First-principles data

Task: estimate the PET-OMAD-S (machine-learned potential) result for SnGe4SiN8 (C2/m, monoclinic) (+1.2% biaxial strain in the (010) plane).
Answer: atomic volume 10.4 A^3/atom

Task: estimate the PBEsol result for Hg2Cd4Se3Te3 (P3m1, trigonal).
Answer: B_0 46 GPa